First-principles data

Compound & Symmetry & System & Functional & Remark & Result \\
\hline
SiCH3 adsorbed on the Si-terminated CoSi2(111) surface & - & - & rev-vdW-DF2 & this method missed its lab check & formation energy (against CH4(g), SiH4(g) and H2(g)) -0.54 eV \\
neutral Pd atom interacting with a neutral Au atom in vacuum & - & unrestricted formalism, lowest electronic state obtained & scalar-relativistic Hartree-Fock & unlike r2SCAN's & net number of unpaired spins (0.45 Å apart) 3; net number of unpaired spins (1.3 Å apart) 3 \\
insertion reaction Al(CH$_3$)$_2$Cl + SiF$_2$ → Al(SiF$_2$CH$_3$)(CH$_3$)Cl in the gas phase & - & - & PBE0-D3(BJ) on a saddle from the learned potential OrbMol-v2 & not checked against measurements; DFT didn't confirm this saddle & transition-state electronic energy relative to the separated reactants (singlet path) -41.8 kJ/mol \\
F-covered Si(100)-p(2×1) with all dimers doubly occupied (one F per dimer Si) & - & C atom (in C2H4O2; bonded to 2 O and C, and to Si of the surface) of reacted acetic acid (inserted into a surface Si-Si bond), adsorption density 0.85 nm⁻² & r2SCAN ΔSCF on r2SCAN+rVV10 geometries & not checked against measurements; other products may be lower & core-level C 1s binding-energy shift (relative to C bonded to 2 O and C in gaseous AcOH) -1.83 eV; initial-state part of the C 1s shift (relative to C bonded to 2 O and C in gaseous AcOH) 1.17 eV; final-state (screening) part of the C 1s shift (relative to C bonded to 2 O and C in gaseous AcOH) -3.00 eV \\
hcp Ru(0001) with an ordered adlayer of one H atom per primitive surface cell & - & primitive surface cell & r2SCAN + Boltzmann transport & this method missed its lab check; the layer's order was imposed; the layer has no moiré or disorder to scatter from & diffuseness 1 - p of electron scattering (share of drift momentum lost, 0 if specular) 0.018; added resistivity times thickness per surface of a thick film 0.13 μΩ cm nm \\
H-terminated 4H-SiC(0001) with bilayer steps & - & reaction H(g) + H* → H2(g) (abstraction by a radical) at a surface C atom at a step's edge, surface cell area 2.62 nm² & RPBE//r2SCAN+rVV10 & not checked against measurements & adsorption energy before reaction (negative if bound) 0.08 eV; reaction energy (from the separated reactants to the separated products) -0.32 eV; reaction energy (from the separated reactants to the adsorbed products, before desorption) -0.29 eV; desorption energy of the gaseous product -0.04 eV \\
InGaZnO$_4$ & P2/m & Si$_\text{Ga}$–Si$_\text{Ga}$, Ga and Zn ordered in rows, charge +2, Ci but nearly C2h symmetry, local vibrational mode: the 3rd highest of 8 & PBEsol at r2SCAN's lattice & its lab check passed, but had no case like this & harmonic wavenumber 833 cm-1 \\
alpha-Al$_2$O$_3$ & - & Ru$_\text{Al}$ defect & DFT-HSE06 & less sure for a partly filled d or f shell; an unsure finite-size correction; the host's gap may be too narrow & transition level above valence band (-1/-5) 7.76 eV; transition level below conduction band (-1/-5) 0.35 eV \\
cubic In$_2$O$_3$ & - & C$_\text{O}$–C$_\text{O}$, most stable geometry for each charge state & DFT-r2SCAN & not checked against measurements & relaxation volume (charge +4, Fermi level at the valence band top) 23.0 Å³; relaxation volume (charge +4, Fermi level at the conduction band bottom) 44.6 Å³; slope of the formation energy with tensile biaxial strain in the (001) plane (charge +4, Fermi level at the valence band top, minimum over orientations) -249 meV/%; slope of the formation energy with tensile biaxial strain in the (001) plane (charge +4, Fermi level at the valence band top, maximum over orientations) -231 meV/%; slope of the formation energy with tensile strain under uniaxial stress along [110] (charge +4, Fermi level at the valence band top, minimum over orientations) -103 meV/%; slope of the formation energy with tensile strain under uniaxial stress along [110] (charge +4, Fermi level at the valence band top, maximum over orientations) -63 meV/% \\
surface-chlorinated monoclinic HfO$_2$($\bar{1}$11) (Cl coverage: 9.2 atoms/nm²) & - & ligand transfer Cl* + CH3COOH → CH3COO* + HCl, which hands CH3COO to a top Hf atom (originally bonded to 4 O and 3 Cl), surface unit cell of 1.31 nm² & transition-state theory on r2SCAN+rVV10 & this method missed its lab check on barriers; includes the strain of a crowded layer & log10 of the rate of crossing the barrier in s⁻¹ (from the gas at 1 Torr, per free site, 150 °C) -7.2; log10 of the rate of crossing the barrier in s⁻¹ (from the gas at 1 Torr, per free site, 250 °C) -5.9; log10 of the rate of crossing the barrier in s⁻¹ (from the gas at 1 Torr, per free site, 350 °C) -4.9; log10 of the rate constant of crossing the barrier in s⁻¹ (from the adsorbed state, 150 °C) -2.0; log10 of the rate constant of crossing the barrier in s⁻¹ (from the adsorbed state, 250 °C) 0.8; log10 of the rate constant of crossing the barrier in s⁻¹ (from the adsorbed state, 350 °C) 2.6 \\
HCOOH/a-SiO$_2$ (2.1 OSiMe3 nm⁻², 2.1 OH nm⁻²) & - & not dissociated, surface concentration 0.69E14 cm-2 & rev-vdW-DF2//r2SCAN+rVV10 & not checked against measurements; distant slab atoms move, so it may depend on the cell's size; one small patch, and a learned potential made the glass; the surface is metastable, as it has a lower form; at best metastable, as a reacted form is lower in r2SCAN+rVV10 & adsorption energy (negative if bound) -0.60 eV \\
gas-phase dissociative ionization e⁻ + Si(SiMe3)F2 → Si(SiMe3)F + F⁺ + 2 e⁻ & - & - & r2SCAN-D4//ωB97X-D3(BJ) & not checked against measurements & thermochemical threshold energy at 0 K 23.38 eV \\